DFT results

At the r2SCAN+rVV10//rev-vdW-DF2 level, Mo(PF2) adsorbed on Mo(110) (remark: the same calculation in rev-vdW-DF2 missed its lab check; some starts fell apart, so it may be short-lived) shows an E_form using solid Mo and HF, PH3 and H2 gases as references of -1.62 eV.